Calculated properties

crystal & symmetry & case & method & result \\
\hline
trigonal antimony(III) iodide & - & - & GLLB-SC & hole mass (harmonic mean over directions) 1.456 m_e \\
NbWSi4 & C2/m & (100) surface, 4.0 Å film & PBE & work function 4.38 eV \\
RhNiAs (100) & P4/nmm & 7.1 Å film & PBEsol & work function 4.89 eV \\
antifluorite dirubidium sulfide (111) & Fm$\bar{3}$m & 13.6 Å film & r2SCAN & surface energy 0.18 J/m² \\
YRu$_2$P$_2$ (100) & I4/mmm & 10.0 Å film & PBEsol & mean distance to the nearest neighbour 2.431 Å; distance between the film's outermost nuclei 8.214 Å; shortest distance between two atoms 2.251 Å \\
B11 TiCu (100) & - & 9.4 Å film & r2SCAN & work function 3.59 eV \\
Nb4C3Si & P63/mmc & Sb substituting for Si, 16.7% Sb & PBE & density of states within about 0.4 eV of the Fermi level 0.423 states/eV per atom \\
MgCuAs & P4/nmm & Ni on the Cu site (Ni$_{Cu}$), 1 in 8 & PBE & substitution energy -0.31 eV \\
SnGe$_2$SiO$_8$ & Pmmm & - & SevenNet-l3i5 (machine-learned potential) & volume 10.0 Å³ per atom \\
ordered Na$_{0.5}$K$_{0.5}$Cl (11$\bar{2}$0) & R$\bar{3}$m & 8.5 Å film & PBE & ionization energy 6.07 eV \\
Cd$_2$ZnSTe$_2$ & Imm2 & - & LDA & lattice constant a 4.239 Å; lattice constant b 4.302 Å; lattice constant c 18.16 Å; density 5.791 g/cm³; mean distance to the nearest neighbour 2.565 Å; mean distance from S to its 4 nearest neighbours 2.465 Å \\
Cs$_2$Ni$_3$Se$_4$ & Fmmm & - & PET-OMat-S (machine-learned potential) & volume 28.1 Å³ per atom \\
MoTe2 & P21/m & sheet, 1 layer & rev-vdW-DF2 & formation energy -0.16 eV per atom \\
TiSi (titanium monosilicide) & Cmmm & (100)-oriented surface, 7.3 Å film & PET-OMat-S (machine-learned potential) & surface energy 1.48 J/m² \\
PtPd$_2$ (001) & I4/mmm & 5.9 Å film & r2SCAN & work function 5.06 eV \\
Ag3Zn & Pm-3m & (111) surface, 4.6 Å film & PBE+SOC & density of states within about 0.2 eV of the Fermi level 0.342 states/eV per atom \\